Calculated properties

formula; symmetry; system; functional; remark; result; experimental value
CdLaYAl; F-43m; on the lattice of MgLaYAl; r2SCAN; -; lowest optical phonon at the zone centre (negative if imaginary) 101.0 cm⁻¹; -
WAlO4; C2/m; -1% biaxial strain in the (010) plane; PET-OMat-S+D3(BJ) (machine-learned potential); doubtful; lowest optical phonon at the zone centre (negative if imaginary) 146.5 cm⁻¹; -
MgAl2O4; Cmcm; +0.75% uniaxial strain along [100]; PBEsol; -; "lowest optical phonon at the zone centre (negative if imaginary) 109.1 cm⁻¹; mean electronic relative permittivity 3.339; long-wavelength refractive index (mean over directions) 1.827"; "unstrained MgAl2O4 (Fd-3m): electronic permittivity = 2.95 (square of refractive index, labelled sodium D line); unstrained MgAl2O4 (spinel, Fd-3m): refractive index = 1.719 (at 589 nm, natural mineral)"
Mg3VRh4; R-3m; -; PET-MAD-S 1.6 (machine-learned potential); -; lowest optical phonon at the zone centre (negative if imaginary) 121.7 cm⁻¹; -